crystal	symmetry	system	experiment	method	remark	result
V2Ta5	I4/mmm	-	-	MACE-MPA-0 (machine-learned potential)	-	elastic constant C44 5.99 GPa; Poisson's ratio (Hill average) 0.450
Sr4P2ClI	R-3m	-	-	PET-MAD-S 1.6 (machine-learned potential)	-	elastic constant C44 19.09 GPa; Poisson's ratio (Hill average) 0.238; longitudinal speed of sound in a polycrystal 3.961 km/s; transverse speed of sound in a polycrystal 2.322 km/s; elastic Debye temperature 240.5 K
W2MnPtNi2	P4mm	-	-	PET-OMat-S (machine-learned potential)	not the ground state	elastic constant C44 110.3 GPa; Poisson's ratio (Hill average) 0.111; longitudinal speed of sound in a polycrystal 3.235 km/s; transverse speed of sound in a polycrystal 2.141 km/s; elastic Debye temperature 292.7 K
Mg4ScAlO7	P63/mmc	-	-	SevenNet-0 (machine-learned potential)	-	elastic constant C44 51.02 GPa; Poisson's ratio (Hill average) 0.315; longitudinal speed of sound in a polycrystal 8.252 km/s; transverse speed of sound in a polycrystal 4.288 km/s; elastic Debye temperature 630.7 K
BeZn4Te5	I-4	on the lattice of BeCd4Te5	-	PET-MAD-S 1.6 (machine-learned potential)	-	elastic constant C44 26.33 GPa; Poisson's ratio (Hill average) 0.131; longitudinal speed of sound in a polycrystal 3.336 km/s; transverse speed of sound in a polycrystal 2.173 km/s; elastic Debye temperature 223.2 K
B8 aluminum arsenide	-	-	AlAs (F-43m): longitudinal speed of sound = 5.7 km/s (approximate, derived from GaAs/AlAs superlattice line frequencies with elastic model, along growth axis, Raman folded acoustic phonons); AlAs (cubic, F-43m): Debye temperature = 417 K (300 K); AlAs (zincblende, F-43m): Poisson's ratio = 0.3	GFN1-xTB (tight binding)	doubtful: it relaxed to a cell whose proportions differ from the given one's by over 8%	elastic constant C44 32.64 GPa; Poisson's ratio (Hill average) 0.379; longitudinal speed of sound in a polycrystal 4.778 km/s; transverse speed of sound in a polycrystal 2.111 km/s; elastic Debye temperature 277.4 K
CoAu2Al2	I4/mmm	-	-	EAM (force field)	-	elastic constant C44 32.06 GPa; Poisson's ratio (Hill average) 0.382; longitudinal speed of sound in a polycrystal 3.753 km/s; transverse speed of sound in a polycrystal 1.642 km/s; elastic Debye temperature 220.0 K
IrSi2	Fm-3m	-	-	BLYP	-	elastic constant C44 31.85 GPa; Poisson's ratio (Hill average) 0.421; longitudinal speed of sound in a polycrystal 4.635 km/s; transverse speed of sound in a polycrystal 1.708 km/s; elastic Debye temperature 226.8 K